DFT results

Bi(0001) on C(110) (diamond structure) was studied in r2SCAN+rVV10 with HSE06 band edges, where its electron barrier equals 4.12 eV.
Within r2SCAN with hybrid band edges, amorphous Hf0.6Sc0.4O1.8 on monolayer MoTe2 (remark: a learned potential made the glass; this method failed its lab check) is found to have an electron barrier of 2.076 eV and a hole barrier of 2.625 eV.
the Hf3Ge2–Ge(111) interface was studied in r2SCAN with HSE06 band edges, where its electron barrier equals 0.40 eV and its hole barrier equals 0.25 eV.
Within r2SCAN with hybrid band edges, 4H-SiC with a LuPO4 overlayer (remark: a learned potential made the glass; this method failed a lab check: barrier for electrons) is found to have an electron barrier of 2.913 eV.
Within r2SCAN meta-GGA, interstitial H at the NiSi2(110)/Si(110) interface (sheet concentration of 1.59×10¹⁴ atoms/cm²) (remark: another sort of site lies lower; an idealized interface; this method failed its lab check) is found to have an electron barrier of 0.29 eV and a hole barrier of 0.49 eV.
Within r2SCAN+rVV10 with HSE06 band edges, the Cd(0001)/rutile-type TiO2(101) interface is found to have an electron barrier of 0.37 eV.
Within r2SCAN+rVV10 with HSE06 band edges, a NaCl-type PaN(100)/tetragonal SrWO4(001) stack (remark: this method failed a lab check: a barrier's change between two metals on one substrate) is found to have an electron barrier of 0.58 eV and a hole barrier of 5.37 eV.
Within r2SCAN+rVV10 with HSE06 band edges, a tetragonal YSi2(001)/tetragonal SnO(001) stack (remark: this method failed a lab check: a barrier's change between two metals on one substrate) is found to have an electron barrier of -0.03 eV and a hole barrier of 0.27 eV.
amorphous Tb2Zr2O7 on GaN was studied in r2SCAN with hybrid band edges (remark: a learned potential made the glass; this method failed a lab check: barrier for electrons; 4f levels left out), where its electron barrier equals 1.436 eV.
MoP on 6H-SiC(0001) was studied in r2SCAN with HSE06 band edges (remark: this method failed its lab check), where its electron barrier equals 0.12 eV and its hole barrier equals 2.79 eV.
Within r2SCAN with HSE06 band edges, the BeAu–Ge(110) interface (remark: this method failed its lab check) is found to have an electron barrier of 0.66 eV and a hole barrier of -0.01 eV.
Within r2SCAN with hybrid band edges, amorphous Hf0.9Sr0.1O1.63N0.18 on 4H-SiC (remark: a learned potential made the glass; this method failed a lab check: barrier for electrons) is found to have an electron barrier of 0.368 eV.
Within r2SCAN+rVV10 with HSE06 band edges, an orthorhombic Nb2C(100)/chalcopyrite-type CuPN2(110) stack (remark: this method failed a lab check: a barrier's change between two metals on one substrate) is found to have an electron barrier of 2.15 eV and a hole barrier of 1.14 eV.
Within r2SCAN+rVV10 with HSE06 band edges, I4/m Nb4N5(100) on I41/amd YVO4(100) (remark: this method failed a lab check: a barrier's change between two metals on one substrate) is found to have an electron barrier of 0.28 eV and a hole barrier of 4.17 eV.
Within r2SCAN with HSE06 band edges, the Mg2Au–Ge(001) interface (remark: this method failed its lab check) is found to have an electron barrier of 0.53 eV and a hole barrier of 0.12 eV.
SiGe with a La0.9Hf0.1O1.55 overlayer was studied in r2SCAN with hybrid band edges (remark: a learned potential made the glass; this method failed its lab check), where its electron barrier equals 2.165 eV and its hole barrier equals 2.112 eV.